[GGA-PBEsol] single Rh adatom at an Ge-substituted A-type step of Rh(111), with every second edge atom replaced by Ge (remark: the same calculation in r2SCAN+rVV10 missed its lab check on metal adatoms; the adatom is metastable, as it's lower once it enters or rearranges the surface; the added element's arrangement is assumed): adatom adsorption energy at the lower step edge, referenced to the isolated atom (negative if bound) = -6.191 eV
[r2SCAN+rVV10] single Ru adatom at a close-packed step of Ta(110) (remark: this method missed its lab check on metal adatoms; the program warned about an electronic state; the slab's magnetism may be an artefact): adatom adsorption energy at the lower step edge, referenced to the isolated atom (negative if bound) = -7.487 eV
[GGA-PBEsol] single Al adatom at an Mn-substituted A-type step of Al(111), with every second edge atom replaced by Mn (remark: the same calculation in r2SCAN+rVV10 missed its lab check on metal adatoms; the adatom is partly embedded, or the surface buckles under it; the added element's arrangement is assumed): adatom adsorption energy at the lower step edge, referenced to the isolated atom (negative if bound) = -4.051 eV
[r2SCAN+rVV10] single Cu adatom at an Co-substituted A-type step of Cu(111), with every second edge atom replaced by Co (remark: this method missed its lab check on metal adatoms; the added element's arrangement is assumed): adatom adsorption energy at the lower step edge, referenced to the isolated atom (negative if bound) = -3.888 eV
[RPBE] single Mo adatom at an A step (with a square microfacet) of Ir(111) (remark: the same calculation in r2SCAN+rVV10 missed its lab check on metal adatoms): adatom adsorption energy at the lower step edge, referenced to the isolated atom (negative if bound) = -6.001 eV
[r2SCAN+rVV10] single Ti adatom at an A step (with a square microfacet) of Ni(111) (remark: this method missed its lab check on metal adatoms): adatom adsorption energy at the lower step edge, referenced to the isolated atom (negative if bound) = -5.751 eV
[GGA-PBEsol] single Ru adatom at an A step (with a square microfacet), with Sb in every third site of its edge, of Ru(0001) (remark: the same calculation in r2SCAN+rVV10 missed its lab check on metal adatoms; the adatom is metastable, as it's lower once it enters or rearranges the surface; functionals disagree on its spin; the added element's arrangement is assumed): adatom adsorption energy at the lower step edge, referenced to the isolated atom (negative if bound) = -7.345 eV
[RPBE] a single Al adatom at a close-packed step of Mo(110) (remark: the same calculation in r2SCAN+rVV10 missed its lab check on metal adatoms): adatom adsorption energy at the lower step edge, referenced to the isolated atom (negative if bound) = -4.246 eV